Computed values

HSE06 hybrid DFT run on an O vacancy near the interface of orthorhombic Hf0.5Zr0.5O2(100) on amorphous Al2O3, 0.0 Å into the amorphous Al2O3 from interface 1 (remark: one site in one model; one charge is only metastable; the glass itself may hold the carrier; this method missed its lab check) finished: transition level above valence band of orthorhombic Hf0.5Zr0.5O2 (-1/-2) = 5.73 eV